Simulation summary

When gaseous PH2(SiH3) (name: (silyl)phosphine) is calculated with ωB97M-V//ωB97X-D3(BJ), the change in the cation's energy on relaxing from the neutral's geometry is -0.85 eV.
When MoO2Cl2 adsorbed on a full inhibitor layer of chlorotrimethylsilane (bound by SiMe3Cl + H* → SiC3H9* + HCl; 2.7 per nm²) on amorphous Al2O3 with 7.2 OH per nm² (1.11 nm² cell) is calculated with transition-state theory on HSE06-D3(BJ)//r2SCAN+rVV10 (remark: not checked against measurements; one patch of a glass that a learned potential made; the slab has a lower form; with estimated vibrations), the log10 of the rate constant of molecular desorption in s⁻¹ (250 °C) is 11.3 and the log10 of the rate constant of molecular desorption in s⁻¹ (400 °C) is 12.9.
When Si(100)-(2×1), with one Cl on each dimer atom, after replacing 1.7 Cl per nm² by F (1.18 nm² cell) is calculated with r2SCAN+rVV10 (remark: from a provisional projection), the mean F-Si ICOHP (added F bonded to 1 Si) is -8.15 eV and the mean F-Si bond order ICOBI (added F bonded to 1 Si) is 0.67.
When an N vacancy near the interface of Si4O5N2 on Si(001) (0.1 Å into the amorphous Si4O5N2 from interface 2, at a site bonded to 3 Si) is calculated with hybrid DFT (HSE06) (remark: one site in one model; a metastable level; the defect moves or rebonds away from this site; this method missed its lab check), the vertical level above valence band of Si (charge 0 to +1) is 0.77 eV, the relaxation energy after the vertical transition (charge 0 to +1) is 0.29 eV and the mass-weighted displacement ΔQ between the charge states (+1/0) is 1.8 amu^½ Å.
When the second transition state in the aqueous cleavage of the Si-Cl bond of SiCl(OH)2-Cl by acid hydrolysis with H3O⁺ (3 further explicit waters, etchant at 1 mol/L, associative path; at this point: Si-Cl breaks and H transfer) is calculated with B3LYP-D4/C-PCM, the Si-Cl distance (bond to the leaving group) is 2.359 Å and the magnitude of the imaginary frequency is 340 cm-1.
We ran PBEsol (partly with r2SCAN force constants) + T-matrix and Boltzmann transport on a Sn atom occupying an In lattice site in zincblende InP (F-43m, No. 216) (defects of charge +1, ignoring scattering from mobile carriers) (remark: the same calculation in r2SCAN missed its lab check on dopants that give free carriers; the defect's scattering is probably a little low) and found that its threshold defect concentration (lowering the lattice thermal conductivity at 300 K by 10%) is 4.8e+19 cm⁻³ and its threshold defect concentration (lowering the lattice thermal conductivity at 300 K by 50%) is 8.7e+20 cm⁻³.
When the Σ21 coincidence site lattice (4-21)[11-2] symmetric tilt boundary in face-centred cubic Al is calculated with DFT-PBEsol (remark: the same calculation in r2SCAN missed its lab check), the grain boundary energy is 0.514 J/m².
We ran DD-r2SCAN on the Ta interstitial in 4H-SiC (P63mc, No. 186) (net spin moment: 1 μB for charge 0, 0 μB for charge -1) (remark: such values missed their lab check) and found that its emission width at 0 K (hole capture at charge -1) is 0.40 eV.
When the TiSi2(131) surface step SiH2F(ad) → SiHF(ad) + H(ad) (Strukturbericht C54, Si/Ti-terminated, cell edges a < b < c) is calculated with harmonic transition-state theory on RPBE//rev-vdW-DF2, the log10 of the forward rate constant in s⁻¹ (200 °C) is 7.8, the log10 of the forward rate constant in s⁻¹ (300 °C) is 8.8, the log10 of the forward rate constant in s⁻¹ (400 °C) is 9.5 and the log10 of the backward rate constant in s⁻¹ (300 °C, per site at unit coverages) is 9.5.
When the gas-phase dissociation CF3CH2 → CH2=CF2 + F (parent molecule: 2,2,2-trifluoroethyl radical) is calculated with r2SCAN-D4//ωB97X-D3(BJ) (remark: not checked against measurements), the bond dissociation energy at 0 K is 2.86 eV.
We ran LAK on r2SCAN geometries on an O atom (bonded to 2 In and 2 Zn; 2.85 Å from the defect) at interstitial H (charge -1; as H on metal; nearest metals Ga at 1.6 Å, Zn at 2.1 Å, In at 3.1 Å, Zn at 3.2 Å and In at 3.3 Å) in a-InGaZnO (In:Ga:Zn = 3:1:2) (remark: such values missed their lab check; a learned potential made the glass; usually not the lowest form at this charge; includes a lasting rearrangement of the glass) and found that its quadrupole coupling C_Q of ¹⁷O is -2.04 MHz.
When one Cl2 molecule in H-free amorphous silicon oxycarbide with 9 at.% C (Si42C10O64 model) (static geometry at the minimum-energy site of one simulation cell, centre 3.33 Å from the closest atom of the guest-free glass, closest contact Cl···O = 2.76 Å) is calculated with r2SCAN+rVV10 (remark: the glass is a bond-switching model; for the intact gas, which may also react with the glass), the harmonic wavenumber of the guest with the glass held still (highest mode) is 540 cm-1, the harmonic wavenumber of the guest with the glass held still (2nd highest mode) is 100 cm-1, the harmonic wavenumber of the guest with the glass held still (3rd highest mode) is 80 cm-1, the harmonic wavenumber of the guest with the glass held still (4th highest mode) is 60 cm-1, the harmonic wavenumber of the guest with the glass held still (5th highest mode) is 50 cm-1 and the harmonic wavenumber of the guest with the glass held still (6th highest mode) is 40 cm-1.
We ran scalar-relativistic MP2 on an isolated neutral Mo–Cd atom pair (head-on impact, CM-frame energies, lowest electronic state obtained) (remark: not checked against measurements) and found that its distance of closest approach (at 1 eV) is 2.275 Å, its distance of closest approach (at 3 eV) is 2.073 Å, its distance of closest approach (at 10 eV) is 1.791 Å, its distance of closest approach (at 30 eV) is 1.499 Å, its distance of closest approach (at 100 eV) is 1.184 Å and its distance of closest approach (at 300 eV) is 0.931 Å.
When wurtzite-type Al0.67Sc0.33N with boron substituted on 16.7% of the cation sites (zero stress, single Al24Sc16B8N48 SQS, monodomain state) is calculated with DFT (r2SCAN) (remark: not checked against measurements), the piezoelectric constant e33 is 2.37 C/m², the piezoelectric constant e31 is -0.61 C/m², the piezoelectric constant e15 is -0.15 C/m² and the piezoelectric constant e31,f of a clamped film is -2.00 C/m².
We ran DFT (r2SCAN) on a freestanding 0.23 nm (111) film of TiAl (P4/mmm, No. 123) (1 atomic layer thick, indices refer to the four-atom unit cell) (remark: not checked against measurements; magnetic here, unlike the bulk, perhaps spuriously) and found that its excess energy over the bulk crystal (0 K) is 1.558 eV/atom and its excess energy per nominal surface area (0 K) is 1.80 J/m².
We ran optB86b-vdW on r2SCAN geometries on a Cu atom occupying a Zr lattice site in ZrB2 (P6/mmm, No. 191) (remark: not checked against measurements; may not be converged with the cell's size) and found that its solution energy (against bulk Cu and bulk Zr) is 4.95 eV.